MgPb₂S₃ (P-3m1)
functional: PET-MAD-S 1.6 (machine-learned potential)
elastic constant C44: 41.76 GPa
VRH Poisson's ratio: 0.284
aggregate compressional wave velocity V_P: 4.050 km/s
polycrystalline transverse sound velocity: 2.226 km/s
θ_D^el: 257.4 K

La₃Ir₂PtSn₃ (P-62m)
functional: PET-OMAD-S (machine-learned potential)
elastic constant C44: 42.76 GPa
VRH Poisson's ratio: 0.338
aggregate compressional wave velocity V_P: 3.796 km/s
polycrystalline transverse sound velocity: 1.876 km/s
θ_D^el: 221.6 K

VMo (P4/nmm)
functional: MACE-MPA-0 (machine-learned potential)
elastic constant C44: 46.70 GPa
VRH Poisson's ratio: 0.375
aggregate compressional wave velocity V_P: 6.504 km/s
polycrystalline transverse sound velocity: 2.910 km/s
θ_D^el: 399.1 K

Cs2CaCl2I2 (I4/mmm)
functional: PET-OMat-S (machine-learned potential)
elastic constant C44: 2.87 GPa
VRH Poisson's ratio: 0.290
aggregate compressional wave velocity V_P: 2.471 km/s
polycrystalline transverse sound velocity: 1.343 km/s
θ_D^el: 127.6 K

Sr₂BiSbO₆ (R3)
functional: MACE-MPA-0+D3(BJ) (machine-learned potential)
elastic constant C44: 45.08 GPa
frequency of the highest optical mode at Γ in the computed cell: 646.8 cm-1
VRH Poisson's ratio: 0.318
aggregate compressional wave velocity V_P: 4.856 km/s
polycrystalline transverse sound velocity: 2.510 km/s
θ_D^el: 334.0 K

MnNi6Sb (P-6m2)
functional: SevenNet-l3i5 (machine-learned potential)
remark: not the ground state
elastic constant C44: 39.53 GPa
VRH Poisson's ratio: 0.375

CaTl₂PbBr₆ (R3)
functional: SevenNet-0 (machine-learned potential)
elastic constant C44: 7.63 GPa
frequency of the highest optical mode at Γ in the computed cell: 160.3 cm-1
VRH Poisson's ratio: 0.370
aggregate compressional wave velocity V_P: 2.295 km/s
polycrystalline transverse sound velocity: 1.043 km/s
θ_D^el: 103.9 K

HgGaTeI (P3m1)
functional: HSE06+D3(BJ)
elastic constant C44: 12.80 GPa
VRH Poisson's ratio: 0.258

Nb4AuAlC2 (P-6m2)
functional: PET-OMat-S (machine-learned potential)
elastic constant C44: 83.22 GPa
VRH Poisson's ratio: 0.293
aggregate compressional wave velocity V_P: 5.718 km/s
polycrystalline transverse sound velocity: 3.092 km/s
θ_D^el: 415.9 K

ZrTa4C5 (I4/mmm)
functional: PET-OMAD-S (machine-learned potential)
elastic constant C44: 111.6 GPa
VRH Poisson's ratio: 0.269
aggregate compressional wave velocity V_P: 6.193 km/s
polycrystalline transverse sound velocity: 3.482 km/s
θ_D^el: 515.1 K
measured: ZrTa4C5 (Fm-3m): Poisson's ratio = 0.212 (298 K, about 89% dense)

RbCdInBr₆ (P312)
functional: r2SCAN
elastic constant C44: 6.23 GPa
VRH Poisson's ratio: 0.324
aggregate compressional wave velocity V_P: 2.357 km/s
polycrystalline transverse sound velocity: 1.203 km/s
θ_D^el: 120.6 K

LaPt₄Au₈ (I4/mmm)
functional: MACE-MPA-0 (machine-learned potential)
elastic constant C44: 31.00 GPa
VRH Poisson's ratio: 0.394

Sr₄ZnIn₃ (P4/mmm)
functional: MACE-MPA-0 (machine-learned potential)
elastic constant C44: 26.47 GPa
VRH Poisson's ratio: 0.208
aggregate compressional wave velocity V_P: 3.377 km/s
polycrystalline transverse sound velocity: 2.051 km/s
θ_D^el: 210.0 K

V₇Sn (I4/mmm)
functional: MACE-MPA-0 (machine-learned potential)
elastic constant C44: 43.42 GPa
VRH Poisson's ratio: 0.362
aggregate compressional wave velocity V_P: 5.754 km/s
polycrystalline transverse sound velocity: 2.677 km/s
θ_D^el: 370.0 K

Li₂BaGeO₄ (I-42m)
functional: rigid-ion Morse (force field)
elastic constant C44: 23.98 GPa
VRH Poisson's ratio: 0.315
aggregate compressional wave velocity V_P: 5.090 km/s
polycrystalline transverse sound velocity: 2.648 km/s
θ_D^el: 374.9 K

Ni₂AuCu (P4mm)
functional: MACE-MPA-0 (machine-learned potential)
elastic constant C44: 80.84 GPa
VRH Poisson's ratio: 0.348
aggregate compressional wave velocity V_P: 4.389 km/s
polycrystalline transverse sound velocity: 2.118 km/s
θ_D^el: 300.6 K